According to hybrid DFT (HSE06), the Co$_{Cd}$ defect in wurtzite CdS (Δμ$_{i}$ = 0 for all elements, relative to the elemental phases) (remark: a hybrid suits this metal reservoir poorly; not checked against measurements) has a formation energy with Fermi level in mid gap of -0.28 eV, a most stable charge with Fermi level in mid gap of 0.00 e and a formation energy with Fermi level at valence band top (charge 0) of -0.28 eV.

According to a collision-limit estimate on PBE0-D3(BJ), the gas-phase reaction ZrCl(OMe)3 → Zr(OMe)3 + Cl (remark: not checked against measurements) has a log10 of an upper bound on the high-pressure rate constant in s⁻¹ (200 °C) of -37.0, a log10 of an upper bound on the high-pressure rate constant in s⁻¹ (300 °C) of -27.4 and a log10 of an upper bound on the high-pressure rate constant in s⁻¹ (400 °C) of -20.7.

According to HSE06 on r²SCAN geometries, InGaZnO4 (R3m) with Ti on 25% of the In sites (3.1×10²¹ cm⁻³) (crystal with Ga and Zn in separate layers, periodic array of neutral dopants, at the undoped r2SCAN lattice, no spin-orbit coupling) (remark: not checked against measurements) has a magnetic moment per dopant of 1 μB, a magnetic moment on Ti of 0.89 μB and a magnetic moment on Ti's neighbors of -0.03 μB.

According to DFT (r2SCAN), an As dangling bond (backed by one Al, one Ga and one In) near the interface of Al2O3 on As-terminated In0.5Ga0.5As(001) (0.8 Å into the In0.5Ga0.5As from interface 2, the lower As-terminated (001) face of In0.5Ga0.5As against Al2O3) (remark: one site in one model; one charge is only metastable; the defect moves or rebonds away from this site; the carrier is trapped on other atoms nearby; the same calculation in HSE06 failed its lab check on Si and SiC) has a transition level above valence band of In0.5Ga0.5As (+1/0) of 0.30 eV.

According to DD-r²SCAN, the F$_{C}$ defect in diamond (C) (total spin moment of 1 μB in the +2 charge state and 0 μB in the +1 charge state) (remark: may be a broken-symmetry spin state) has a mass-weighted displacement ΔQ between the charge states (+2/+1) of 2.07 amu^½ Å and a largest displacement of an atom between the charge states (+2/+1) of 0.45 Å.

At the transition-state theory on rev-vdW-DF2//r²SCAN+rVV10 level, the reaction O-[C3H9Si]* + Ru(EtCp)2 → O-Ru(EtCp)* + [C3H9Si]EtCp (Ru(EtCp)2 = bis(ethylcyclopentadienyl)ruthenium) at a full inhibitor layer of (dimethylamino)trimethylsilane (bound by SiMe3(NMe2) + H* → SiC3H9* + C2H7N; 2.5 per nm²) on a-HfO$_{2}$ (6.7 OH/nm²) (at a gas pressure of 10 Pa, in a 1.19 nm² simulation cell) (remark: not checked against measurements; from a constrained structure, not a true saddle; one patch of a glass that a learned potential made; with estimated vibrations) shows a log10 of the rate constant of the reaction from the adsorbed state in s⁻¹ (250 °C) of -34.9.

According to optB88-vdW on rev-vdW-DF2 geometries, an ordered monolayer of the thiol C12H10S (R-SH → RS* + ½ H2, R = biphenyl-4-yl) on clean Pt(111) (molecules packed at 5 per nm², 2 to a cell) (remark: not checked against measurements; noisy by about 0.05 eV) has a work function of the uncoated surface of 6.00 eV.

According to r²SCAN+rVV10, normal Al-O bond near the interface of a-HfO$_{2}$ on a-Al$_{2}$O$_{3}$ (0.3 Å into the amorphous Al2O3 from interface 2, total charge 0, reaction: Al-O + H2O → Al-OH + H-O) (remark: one path at one site in one model; not checked against measurements) has a forward barrier of 0.91 eV, a reverse barrier of 0.08 eV and a reaction energy (final less initial state) of 0.83 eV.

According to r²SCAN+rVV10, wurtzite AlN with La on 33.3% of the cation sites (stress-free, one quasi-random Al32La16N48 cell) has a volume per cation site of 26.68 Å³, a c/a ratio of 1.599 and a mean internal parameter u of 0.3830.

According to PBEsol on r²SCAN+rVV10 geometries, a short-circuited SrMoO$_{3}$/PbTiO$_{3}$/SrMoO$_{3}$ (001) capacitor with a tetragonal P4mm film and SrO-terminated electrodes (TiO$_{2}$-terminated film of 17 cation planes, cubic perovskite SrMoO$_{3}$ electrodes coherently strained to the film, sharp interfaces, monodomain) (remark: the same calculation in HSE06 missed its lab check; sensitive to the k-mesh; carriers spilled into the film in r2SCAN+rVV10, so barriers and fields reflect a pinned band edge, not the interface) has an electron barrier (interface that the polarization points away from) of 0.44 eV, an electron barrier (interface that the polarization points toward) of -0.55 eV, a hole barrier (interface that the polarization points away from) of 1.17 eV and a hole barrier (interface that the polarization points toward) of 2.16 eV.

According to hybrid DFT (HSE06), interstitial H next to interstitial H in HfZrO4 in Pc (polar orthorhombic phase, Hf and Zr in alternate (001) planes, charge -1, spin 1/2, about C1 symmetry, nucleus: O with 1 H at 2.02 Å, 2 Hf at 2.06 to 2.07 Å and 1 Zr at 2.25 Å, 2.25 Å from the atom with the most spin) (remark: this charge is never the stable one) has a net p spin on the atom (in its PAW sphere) of 0.011 electrons.

At the HSE06+rVV10 on r²SCAN+rVV10 geometries level, a single Bi adatom on suspended graphene with a six-atom vacancy formed by removing one hexagonal ring (remark: the same calculation in r2SCAN+rVV10 missed its lab check) shows a binding energy (at its deepest site, against the free atom, positive if bound) of 5.70 eV and an energy relative to an adatom on the pristine sheet (at its deepest site) of -5.51 eV.